DFT results

According to HSE06 on r2SCAN geometries, an O atom (of a hydroxyl; neighbours Ga at 1.95 Å (which has 4 O), In at 2.33 Å (6 O), In at 2.34 Å (6 O); H at 0.978 Å; 0.98 Å from the defect) at an O vacancy holding two H (charge +2; as one H on metal and a hydroxyl; the missing O was bonded to 4 In; nearest metals In at 2.1 Å, In at 2.2 Å, In at 2.5 Å, In at 2.6 Å and Ga at 3.6 Å) in amorphous indium gallium oxide with an atomic In:Ga ratio of 2:1 (remark: such values missed their lab check; a learned potential made the glass) has a C_Q (e²qQ/h) of ¹⁷O of -5.22 MHz and an asymmetry ηQ of the quadrupole coupling tensor of 0.62.
At the HSE06 (relaxed in HSE06) level, interstitial Cl in amorphous In-Ga-Zn-O with an In:Ga:Zn atomic ratio of 5:1:3 (mean over sites) (remark: a learned potential made the glass; not checked against measurements; a lower hop is often missed; one hop doesn't show how mobile it is) shows a minimum single-hop activation energy for Cl migration, q = -1 of 1.63 eV.
According to r2SCAN, amorphous indium tin oxide (In:Sn = 9:1 in atomic ratio) with interstitial hydrogen (153-atom sample no. 2, Fermi level at the conduction band minimum, against ½H2) (remark: a learned potential made the glass; not checked against measurements) has an E_f at the most stable site (q = +1) of -1.72 eV and a minimum E_form over sites (q = -1, non-hydride structures omitted at q = -1) of 1.30 eV.
According to HSE06, a boron-vacancy complex in cubic diamond (C) (net spin 2 μB at charge -1 and 1 μB at charge -2) (remark: the pair isn't bound at some charges; such barriers missed their lab check, and real ones can be far lower) has an Eb (Marcus), electron capture, q = -1 of 0.93 eV.
According to r2SCAN ΔSCF on r2SCAN+rVV10 geometries, a C atom (in C2H6N; bonded to 3 H and N; one of 2 alike) of the adsorbed product of the step Ta(NMe2)5 → Ta(NMe2)4* + NMe2* on bare anatase TiO2(101) (coverage 0.86 per nm²) (remark: its lab check passed, but had no case like this; the product may have lower forms) has an EB(C 1s) (adsorbate-free surface E_vac = 0, calibrated to one experimental line) of 290.62 eV.
At the TASK level, a Ga vacancy near the interface of Al2O3 on As-terminated In0.5Ga0.5As(001) (2.4 Å into the In0.5Ga0.5As from interface 1, the upper As-terminated (001) face of In0.5Ga0.5As against Al2O3, at a site bonded to 4 As) (remark: one site in one model; the defect moves or rebonds away from this site; includes a wider rearrangement of the stack; not converged with the cell's size; a lower state of another sort isn't counted; the same calculation in HSE06 missed its lab check) shows a spacing of the (q/q−1) and (q+1/q) charge transition levels, U_eff = ε(q/q−1) − ε(q+1/q), at q = 0 of -1.56 eV.
According to DD-PBE0 on HSE06 geometries, a complex of titanium replacing gallium and beryllium replacing gallium in β-Ga2O3 (C2/m) (charge +1, spin 1/2, on the Ga site with 4 O at a mean 1.84 Å and the Ga site with 6 O at a mean 2.00 Å, about Cs symmetry, nucleus: Ga with 6 O at 1.94 to 2.10 Å, 4.18 Å from the atom with the most spin, mean of 2 alike) (remark: the isotropic part lacks core polarization) has an isotropic hf interaction constant a of ⁶⁹Ga of -3.12 MHz and a b(⁶⁹Ga) (axial hf term, A∥ = a + 2b) of 0.22 MHz.
According to RPBE//rev-vdW-DF2, adsorbed HCOOH → adsorbed CHOH + adsorbed O on Ru(10-15) bearing 2.4 Me-amd ligands per nm² (1.69 nm² cell, Me-amd: N,N'-dimethylacetamidinate) has a reverse Ea relative to isolated adsorbed products of 0.96 eV.
According to RPBE, a complex of rhenium replacing molybdenum and nitrogen replacing sulfur in molybdenite (MoS2) (P63/mmc) (2H polytype, at the measured lattice, charge 0, Cs symmetry, local vibrational mode: the 2nd highest of 4) has a harmonic vibrational frequency of 545 cm⁻¹.
At the r2SCAN level, a complex of a gallium vacancy defect and silicon replacing gallium in zinc-blende GaP (F-43m) (charge -2) (remark: such values missed their lab check, which had only other elements; one k-point can split like atoms by about 0.3 eV) shows a P 2p initial-state CLS (binding-energy scale, perfect-crystal reference) of one atom at a distance of 1.1 Å from the defect centre of -0.94 eV, a P 2p ΔBE (initial state, defective minus perfect crystal, 2-atom average at 2.9 Å from the defect center) of -1.38 eV, a P 2p ΔBE (initial state, defective minus perfect crystal, 2-atom average at 3.0 Å from the defect center) of -0.15 eV, a Ga 2p ΔBE (initial state, defective minus perfect crystal, 2-atom average at 3.2 Å from the defect center) of -0.53 eV, a Ga 2p ΔBE (initial state, defective minus perfect crystal, 2-atom average at 3.3 Å from the defect center) of -0.61 eV and a P 2p initial-state CLS (binding-energy scale, perfect-crystal reference) of one atom at a distance of 3.8 Å from the defect centre of -1.42 eV.
At the PBE0-D3(BJ)//ωB97X-D3(BJ) level, the gas-phase ligand exchange MoH2(EtCp)2 + SiH2Cl2 → MoH(EtCp)2Cl + SiH3Cl (remark: not checked against measurements) shows an enthalpy change of the reaction at 298 K of 29.1 kJ mol⁻¹.
According to HSEsol, a complex of phosphorus replacing silicon and magnesium replacing silicon in alpha-quartz O2Si (P3221) (in its lowest form at each charge) (remark: not checked against measurements) has a relaxation volume ΔV_rel of the -1 charge state, Fermi energy at the valence band edge of 9.6 Å^3, a charge-state -1 relaxation volume, Fermi level pinned to the conduction band edge of -7.1 Å^3, a sensitivity of the defect formation energy to biaxial tensile strain in the (001) plane, charge state -1, electron chemical potential at the VBM of -49 meV/%, a rate of change of the formation energy with uniaxial-stress tensile strain along [100], q = -1, Fermi energy at the valence band edge, lowest value over orientations of -51 meV/% and a max. dE_f/dε over orientations (uniaxial stress ∥ [100], tensile ε > 0, q = -1, EF = E_VBM) of 24 meV/%.
According to PBEsol (partly with r2SCAN force constants) + T-matrix and Boltzmann transport, germanium replacing zinc in zinc-blende TeZn (neutral, 1e20 defects/cm³) (remark: the same calculation in r2SCAN missed its lab check; from a small supercell, whose images affect the defect strongly) has a lattice thermal conductivity at 300 K with defect scattering from the mass difference only of 21.6 W/(m K) and a κL (300 K, defect IFC perturbation only) of 7.18 W/(m K).
At the PBEsol level, the band of the antisymmetric deformation of CH3 bonded to N (mixed with the umbrella of CH3 bonded to N; 4 modes per cell) at the reacting site after the step SiMe3(NMe2) → SiMe3* + NMe2* on (2×1)-O on W(110), 0.5 ML, threefold hollow adsorption (1.1 nm² cell) (remark: such values missed their lab check in r2SCAN+rVV10; the product may have lower forms) shows an intensity-weighted average harmonic wavenumber of 1406 cm⁻¹.
According to optB86b-vdW on r2SCAN geometries, lanthanum replacing silicon in CoSi2 (Fm-3m) (rich limits set by the pure elements or spontaneous vacancies, ignoring other compounds) (remark: not checked against measurements) has a solution energy of La under Co-rich conditions, relative to bulk La of 2.26 eV and a solution energy of La under Si-rich conditions, relative to bulk La of 2.93 eV.
At the r2SCAN level, an H atom (neighbours Zn at 1.64 Å (which has 3 O), In at 1.89 Å (4 O), In at 2.45 Å (4 O); nearest O at 2.66 and 2.93 Å) at an O vacancy holding one H (charge +1; as H on metal; the missing O was bonded to 2 In and 1 Zn; nearest metals Zn at 1.8 Å, In at 2.0 Å, In at 2.3 Å, In at 3.2 Å and Zn at 3.5 Å) in amorphous indium zinc oxide with an atomic In:Zn ratio of 1:2 (remark: such values missed their lab check, which had only other elements; a learned potential made the glass) shows a ²H quadrupole coupling C_Q (eQV_zz/h) of 0.052 MHz and an asymmetry ηQ of the quadrupole coupling tensor of 0.79.
According to r2SCAN + transition-state theory with r2SCAN vibrations, a rhenium interstitial in Al6Re (Cmcm) (remark: this method missed its lab check on diffusion in compounds; a lower path may exist) has a lg D of the migrating defect in the [001] direction (c axis), D in cm² s⁻¹, 300 °C of -16.8.
At the r2SCAN+rVV10//rev-vdW-DF2 level, Ni(CH2CHCH2) adsorbed on the Si-terminated NiSi2(111) surface pre-covered by 15.6 Ni nm⁻² (1.15 nm² cell) (remark: the same calculation in rev-vdW-DF2 missed its lab check on clean surfaces) shows a formation energy, ΔE_form, using solid Ni, CH4 gas and H2 gas as references of 2.66 eV and a change in adsorption energy relative to the clean surface (positive = weaker binding) of 0.84 eV.
At the optB88-vdW//rev-vdW-DF2 level, adsorbed SiH3SiHSiH3 on tetragonal WSi2(112) (Si termination, 12.9 O/nm² preadsorbed) (1.24 nm² cell) (remark: the same calculation in rev-vdW-DF2 missed its lab check on clean surfaces; the surface itself rearranges; may include a further rebuilding of the surface) shows a reaction energy of formation from gaseous SiH4 and gaseous H2 of -0.62 eV and a change in adsorption energy relative to the clean surface (positive = weaker binding) of 0.54 eV.
According to TASK on r2SCAN geometries, the F-43m GaAs host with chlorine incorporated at 3.12% of the arsenic lattice positions (6.9×10²⁰ cm⁻³) (periodic array of neutral dopants, at the undoped r2SCAN lattice, site symmetry mm2, no spin-orbit coupling) (remark: not checked against measurements) has a theoretical Eg (undoped host) of 1.550 eV.
According to r2SCAN on HSE06 geometries, a complex of an interstitial hydrogen atom and nitrogen replacing oxygen in ferroelectric orthorhombic HfO2 (charge +1, spin 1/2, on the O site with 3 Hf at a mean 2.10 Å, about C1 symmetry, nucleus: O with 3 Hf at 2.08 to 2.18 Å, 1 H at 2.31 Å and 1 N at 2.37 Å, 2.37 Å from the atom with the most spin) (remark: this charge is never the stable one; the electron may be partly the host's own) has an eQV_zz/h at the ¹⁷O nucleus of -2.14 MHz and a spin-up minus spin-down electron count in the atom's Voronoi cell of 0.220 electrons.
According to HISS, an As vacancy near the interface of pseudomorphic In0.5Al0.5As on In0.5Ga0.5As(001) (6.6 Å into the In0.5Ga0.5As from interface 1, at a site bonded to 2 Ga + 2 In, Fermi level at the VBM of In0.5Ga0.5As, against grey As) (remark: one site in one model; not checked against measurements) has a ΔEf, charge state +3 of 2.54 eV, a ΔEf, charge state +2 of 2.71 eV, a ΔEf, charge state +1 of 2.31 eV, a ΔEf, charge state 0 of 3.30 eV and a ΔEf, charge state -2 of 5.67 eV.
According to r2SCAN, an O atom (bonded to 2 Ga and 1 Zn; 3.11 Å from the defect) at an O vacancy (charge +2; the missing O was bonded to 2 Ga and 2 Zn; nearest metals Ga at 2.2 Å, Zn at 2.4 Å, Zn at 2.5 Å, Ga at 2.6 Å and Ga at 3.2 Å) in amorphous gallium zinc oxide with an atomic Ga:Zn ratio of 1:1 (remark: such values missed their lab check; a learned potential made the glass) has a C_Q (e²qQ/h) of ¹⁷O of 5.06 MHz and an asymmetry ηQ of the quadrupole coupling tensor of 0.39.
According to LAK on r2SCAN geometries, a Zn atom (bonded to 4 O; 3.47 Å from the defect) at interstitial H (charge +1; as a hydroxyl; nearest metals Ga at 2.4 Å, Zn at 2.4 Å, Zn at 2.5 Å, Zn at 2.9 Å and Zn at 3.0 Å) in amorphous gallium zinc oxide with an atomic Ga:Zn ratio of 1:2 (remark: such values missed their lab check; a learned potential made the glass; includes a lasting rearrangement of the glass; the sign means little, as η is near 1) has a C_Q(⁶⁷Zn) of 22.3 MHz.